{"compound": "rhombohedral Ni₂Ir₃", "space_group": "R3̄m", "method": "GGA-PBEsol", "remark": "doubtful: two programs disagree under PBEsol", "net spin moment [μ_B/atom]": 0.09}
{"compound": "monoclinic Al₂AuAg", "space_group": "Pm", "system": "3/3 superlattice", "method": "HSE", "formation enthalpy [eV/atom]": -0.22}
{"compound": "monoclinic CeKCsI₅Br", "space_group": "Cm", "system": "1/1 superlattice", "method": "r²SCAN", "remark": "doubtful", "hole effective mass (harmonic mean over directions) [m_0]": 1.396}
{"compound": "trigonal InTi₃Zr₃Hf", "space_group": "P3m1", "system": "2/2 superlattice", "method": "GGA-PBEsol", "density of states within about 0.4 eV of the Fermi energy [states/eV per atom]": 1.141}
{"compound": "HfVSe4", "space_group": "P-3m1", "method": "HSE06+D3(BJ)", "net spin moment [μ_B/atom]": 0.17}
{"compound": "monoclinic CoFe₃Mo", "space_group": "Cm", "method": "r²SCAN", "remark": "doubtful", "calculated band gap [eV]": 0.00}
{"compound": "orthorhombic NiCuO₂", "space_group": "Pmmm", "system": "3/3 superlattice", "method": "MACE-MPA-0 (machine-learned potential)", "polycrystalline shear modulus in the Voigt-Reuss-Hill approximation [GPa]": 31.84, "Hill Young's modulus E_H [GPa]": 87.03, "Voigt-Reuss-Hill Poisson ratio ν_VRH": 0.367, "longitudinal wave speed c_L in a polycrystal [km/s]": 5.112, "isotropic aggregate V_S [km/s]": 2.346, "elastic Debye temperature θ_D [K]": 353.2}
{"compound": "monoclinic NbTaAsP", "space_group": "Pm", "system": "2/2 superlattice", "method": "PET-MAD-S 1.6 (machine-learned potential)", "polycrystalline shear modulus in the Voigt-Reuss-Hill approximation [GPa]": 99.88, "Hill Young's modulus E_H [GPa]": 249.0, "Voigt-Reuss-Hill Poisson ratio ν_VRH": 0.247, "longitudinal wave speed c_L in a polycrystal [km/s]": 5.600, "isotropic aggregate V_S [km/s]": 3.248, "elastic Debye temperature θ_D [K]": 420.2}
{"compound": "BSe", "system": "2D form, bilayer, one layer rotated by 180°, Se at the hollow site", "method": "r²SCAN+D3(BJ)", "electron affinity χ [eV]": 2.98}
{"compound": "Ru2BiSb", "space_group": "Pmc21", "system": "1 + 1 superlattice", "method": "GGA-PBEsol", "density of states within about 0.4 eV of the Fermi energy [states/eV per atom]": 0.928}
{"compound": "tetragonal In₂Co", "space_group": "I4/mcm", "method": "r²SCAN", "remark": "doubtful", "elastic Debye temperature θ_D [K]": 313.7}
{"compound": "tetragonal Pt₃SrC", "space_group": "P4mm", "method": "r²SCAN", "calculated density [g/cm3]": 13.98, "nearest-neighbor distance averaged over all atoms [Å]": 2.256, "unit cell dimension a [Å]": 4.023, "length of lattice vector c [Å]": 5.028, "average distance between C and its 5 nearest neighbours [Å]": 2.148}
{"compound": "rhombohedral SnZnTe₂", "space_group": "R3̄m", "system": "2/2 superlattice", "method": "SG4", "density of states within about 0.4 eV of the Fermi energy [states/eV per atom]": 0.250}
{"compound": "TiTaWCo", "space_group": "F-43m", "method": "GGA-PBEsol", "density of states within about 0.4 eV of the Fermi energy [states/eV per atom]": 0.655}
{"compound": "tetragonal Cu₂Co₈NbTa", "space_group": "P4̄m2", "system": "1/1 superlattice", "method": "WC", "density of states within about 0.4 eV of the Fermi energy [states/eV per atom]": 1.273, "spin polarization near the Fermi level [%]": -42.40, "maximum site-projected spin moment [Bohr magnetons]": 0.679}
{"compound": "tetragonal CuIr₂Co₂Fe₃", "space_group": "P4mm", "system": "1/1 superlattice", "method": "MS-B86bl", "remark": "doubtful: it includes the strain energy of another functional's geometry", "formation enthalpy [eV/atom]": -0.06}
{"compound": "orthorhombic PdNiCo₄Zr₄", "space_group": "Pmmm", "system": "1/1 superlattice", "method": "EAM (force field)", "atomic volume [A^3/atom]": 15.9}
{"compound": "beta-MoGe2", "space_group": "I4/mmm", "method": "DFT-LDA", "density of states within about 0.4 eV of the Fermi energy [states/eV per atom]": 0.255}
{"compound": "tetragonal Nb₂CaSrO₆", "space_group": "P4/mmm", "system": "1/1 superlattice", "method": "vdW-DF-cx", "remark": "doubtful: it includes the strain energy of another functional's geometry", "formation enthalpy [eV/atom]": -3.09}
{"compound": "rhombohedral In₂Ru₄WTa", "space_group": "R3̄m", "system": "1/1 superlattice", "method": "vdW-DF-cx", "density of states within about 0.4 eV of the Fermi energy [states/eV per atom]": 0.823}
{"compound": "half-Heusler PtTmSb", "method": "HSE", "atomic volume [A^3/atom]": 23.4}
{"compound": "orthorhombic CuBSeS", "space_group": "I2₁2₁2₁", "system": "1/1 superlattice", "method": "GW (G0W0 from r²SCAN)", "calculated band gap [eV]": 2.24}
{"compound": "rhombohedral Ni₃Cu₃C₂", "space_group": "R32", "system": "1/1 superlattice", "method": "r²SCAN+rVV10", "remark": "doubtful: it includes the strain energy of another functional's geometry", "formation enthalpy [eV/atom]": 0.28}
{"compound": "trigonal GaInRb₂As₂H₂", "space_group": "P3m1", "system": "1/1 superlattice", "method": "GGA-PBEsol", "calculated band gap [eV]": 0.34}
{"compound": "monoclinic PtSnZr₂", "space_group": "C2/m", "system": "4/4 superlattice", "method": "HSE", "calculated band gap [eV]": 0.00}
{"compound": "tetragonal GaNiAuPt", "space_group": "P4/nmm", "system": "1/1 superlattice", "method": "HSE", "density of states within about 0.4 eV of the Fermi energy [states/eV per atom]": 0.330}
{"compound": "Sb2SSe2", "system": "sheet, two layers, turned 180°, Se over Se", "method": "rev-vdW-DF2", "bilayer binding energy [J/m2]": 0.193}
{"compound": "orthorhombic TiTaSi₂", "space_group": "Pmc2₁", "system": "2/2 superlattice", "method": "MS-B86bl", "atomic volume [A^3/atom]": 15.0}
{"compound": "RbO", "space_group": "Cmce", "method": "rSCAN", "energy at which optical absorption first reaches 10 per micrometre [eV]": 3.473, "optical reflectivity at a wavelength of 589 nm [%]": 7.052, "n(589 nm)": 1.723, "extinction coefficient k at 589 nm": 0.000, "n(193 nm)": 1.854, "extinction coefficient k at 193 nm": 0.301}
{"compound": "hexagonal InV₂C", "space_group": "P6₃/mmc", "method": "r²SCAN", "calculated density [g/cm3]": 7.156, "nearest-neighbor distance averaged over all atoms [Å]": 2.250, "unit cell dimension a [Å]": 3.009, "length of lattice vector c [Å]": 13.54, "average distance between In and its 12 nearest neighbours [Å]": 2.958}
{"compound": "orthorhombic InSe", "space_group": "Pnnm", "method": "r²SCANh", "calculated band gap [eV]": 1.71, "measured": "InSe (phase not stated): band gap 1.25 eV"}
{"compound": "Pb3SnSeSTe2", "space_group": "Cm", "system": "1 + 1 superlattice", "method": "r²SCAN", "calculated density [g/cm3]": 7.373, "nearest-neighbor distance averaged over all atoms [Å]": 2.956, "unit cell dimension a [Å]": 14.96, "unit-cell parameter b [Å]": 4.421, "length of lattice vector c [Å]": 7.617, "angle between the a and c axes of the conventional cell [°]": 98.38}